At the r2SCAN+rVV10 level, Rb$_{2}$AuInBr$_{6}$ (rubidium gold indium bromide) (P1) shows an average volume per atom of 33.0 Å³/atom.
According to r2SCAN+U, PaNp$_{2}$O$_{6}$ (protactinium neptunium oxide) (Immm) has an average volume per atom of 13.6 Å³/atom.
According to DFT (r2SCAN), LaPdPtIn$_{2}$ intermetallic (P4/nmm) has an average volume per atom of 22.9 Å³/atom.
According to DFT (r2SCAN), SrRh$_{2}$B$_{2}$N (I4/mmm) has an average volume per atom of 12.6 Å³/atom.
At the DFT (r2SCAN) level, Ti$_{2}$Au$_{6}$Zn intermetallic (C2/m) shows an average volume per atom of 16.8 Å³/atom.
At the DFT (r2SCAN) level, Sc$_{2}$AsO (R-3m) shows an average volume per atom of 15.4 Å³/atom.
At the DFT (r2SCAN) level, SrPt2Zn2 (I4/mmm) shows an average volume per atom of 19.4 Å³/atom.
According to DFT (r2SCAN), Ca$_{2}$CuGa intermetallic (P2$_{1}$/m) has an average volume per atom of 25.2 Å³/atom.
According to DFT (r2SCAN), La$_{4}$Pd$_{3}$Ge (lanthanum palladium germanide) (Pmm2) has an average volume per atom of 26.2 Å³/atom.
According to r2SCAN+U, Tl$_{2}$CuNiF$_{6}$ (thallium copper nickel fluoride) (P4/mmm) has an average volume per atom of 13.8 Å³/atom.
According to DFT (r2SCAN), BaAu$_{2}$GaSn intermetallic (P4/nmm) has an average volume per atom of 24.5 Å³/atom.
According to r2SCAN+rVV10, C$_{5}$H$_{16}$CrN$_{2}$O$_{4}$ (P-1) has an average volume per atom of 7.8 Å³/atom.
According to DFT (r2SCAN), Rb3MgHg2F9 (P-3m1) has an average volume per atom of 16.6 Å³/atom.
According to DFT (r2SCAN), La$_{3}$Zn$_{3}$Si$_{2}$ (lanthanum zinc silicide) (Cmcm) has an average volume per atom of 24.1 Å³/atom.
At the DFT (r2SCAN) level, Sr$_{2}$Rh$_{3}$Sb (strontium rhodium antimonide) (P6$_{3}$/mmc) shows an average volume per atom of 20.4 Å³/atom.
According to r2SCAN+rVV10, Ca$_{4}$MgTe$_{5}$ (calcium magnesium telluride) (R-3m) has an average volume per atom of 30.8 Å³/atom.